| crystal | method | remark | d-band center of surface-layer Cu relative to the Fermi level [eV] | d-band center of surface-layer Ta relative to the Fermi level [eV] |
|---|---|---|---|---|
| Cu(100) with Ta in a quarter of its top layer | r²SCAN+rVV10 | the added element's arrangement is assumed | -2.80 | 0.01 |